Simulation summary

According to LAK, MgAl2O4 spinel (Fd-3m) (-3% [001] uniaxial strain) has an electron effective mass of 0.39 mₑ.

At the SevenNet-l3i5 (machine-learned potential) level, NaN3 (R-3m) shows a minimum optical phonon frequency ω_min at the Γ point (imaginary modes negative) of 139.8 1/cm.